Computed values

gaseous TiCp(OMe), name: (cyclopentadienyl)(methoxo)titanium
functional: G0W0@ωB97X-D3(BJ)//ωB97X-D3(BJ)
remark: not checked against measurements
binding energy of occupied level 7, counted from the highest, with levels of like energy grouped: 13.8 eV
binding energy of occupied level 8, counted from the highest, with levels of like energy grouped: 14.7 eV
binding energy of occupied level 9, counted from the highest, with levels of like energy grouped: 14.9 eV
binding energy of occupied level 10, counted from the highest, with levels of like energy grouped: 17.6 eV
binding energy of occupied level 11, counted from the highest, with levels of like energy grouped: 18.0 eV
binding energy of occupied level 12, counted from the highest, with levels of like energy grouped: 21.4 eV

amorphous InGaZnO4, Zn atom (with a share of the trapped electrons; neighbours O at 1.98 and 2.19 Å; H at 1.70 Å; nearest metal Ga at 2.51 Å; 1.42 Å from the defect) at an O vacancy with one H 2.1 Å away (charge -1; as H on metal; the missing O was bonded to 1 Ga and 2 Zn; the metals nearest to the vacant site are Zn at 1.4 Å, Ga at 1.6 Å, Zn at 2.8 Å, Zn at 3.4 Å and Zn at 3.6 Å)
functional: LAK on r2SCAN geometries
remark: such values missed their lab check; a learned potential made the glass; metals trap two of the electrons, and in HSE06 such forms are almost never as stable as charge +1; the sign means little, as η is near 1
⁶⁷Zn quadrupolar coupling constant C_Q: 22.1 MHz
quadrupolar asymmetry: 0.99

amorphous indium-gallium oxide (1:2 In:Ga), Ga atom (bonded to 5 O; 3.07 Å from the defect) at interstitial H (charge +1; as a hydroxyl; nearest metals Ga at 2.4 Å, Ga at 2.4 Å, Ga at 3.0 Å, Ga at 3.1 Å and In at 3.4 Å)
functional: HSE06 on r2SCAN geometries
remark: such values missed their lab check; a learned potential made the glass
nuclear quadrupole coupling constant C_Q of ⁷¹Ga: -25.6 MHz

zircon-type hafnium(IV) silicate, nitrogen-for-oxygen substitution, overall spin moment 1 μB when the defect charge is +2, 0 μB when it is +1, metastable arrangement when it is +1
functional: HISS
remark: one charge is never the lowest (negative U); the same atoms are lower as another defect; this method missed its lab check
E(2+/+) - E_VBM: 2.09 eV
E_CBM - E(2+/+): 6.12 eV

gaseous Ba(C14H23)2(thf) (C14H23 has SMILES CC(C)c1cc(C(C)C)c(C(C)C)[cH-]1), from the crystal with space group C2/c, 2 formula units per primitive cell, hypothetical packing copied from the Sr analogue
functional: rev-vdW-DF2
minimum harmonic wave number: 13 cm⁻¹

amorphous HfO2 with 6.7 OH per nm², then modified (added HCl: 5.0 per nm²), recoil ejection of HfCl3 from the surface, Hf at z_top − 1.85 Å (z_top = highest atom), HfCl3 kicked as one unit along the outward normal with its shared ligands, bonded to the surface via 4 Hf-O and 1 Cl-Hf, A = 1.19 nm², T = 0 K, 8.154 eV recoil, single trajectory, fragment = kicked atoms + ligands that went with them − any that came off
functional: r2SCAN molecular dynamics
remark: may be off, as the trajectory didn't conserve energy well; a learned potential made the glass
sphere-projected magnetic moment of the leaving fragment at 23.8 fs: 0.00 μ_B
sphere-projected magnetic moment of the leaving fragment at 50.8 fs: 0.00 μ_B
sphere-projected magnetic moment of the leaving fragment at 88.3 fs: 0.00 μ_B
sphere-projected magnetic moment of the leaving fragment at 134.8 fs: 0.00 μ_B
sphere-projected magnetic moment of the leaving fragment at 200.8 fs: 0.00 μ_B
sphere-projected magnetic moment of the leaving fragment at 274.44 fs: 0.00 μ_B

amorphous indium-zinc oxide (1:2 In:Zn), O atom (of a hydroxyl; neighbours Zn at 1.92 Å (which has 4 O), Zn at 2.02 Å (4 O), In at 2.34 Å (6 O); H at 1.031 Å; 1.03 Å from the defect) at interstitial H (charge +1; as a hydroxyl; nearest metals Zn at 2.3 Å, Zn at 2.4 Å, Zn at 2.5 Å, In at 2.6 Å and Zn at 2.7 Å), broadening = 1 eV, energy calibrated to expt. ZnO peak
functional: LAK with a full core hole on r2SCAN geometries
remark: such values missed their lab check; a learned potential made the glass; includes a lasting rearrangement of the glass
O K-edge absorption threshold (taken at a cross-section of 0.25 Mb): 533.49 eV
centroid energy of the O K-edge absorption spectrum between 528 and 548 eV: 539.51 eV
position of the 1st of 2 absorption peaks at the O K edge: 536.2 eV
energy position of oxygen K-edge XANES peak 2 of 2: 540.0 eV

CO(ads) → C(ads) + O(ads) on Rh(100)
functional: RPBE//rev-vdW-DF2
E_a from the adsorbed reactant: 2.31 eV
E_TS − E(gas-phase reactant): 0.64 eV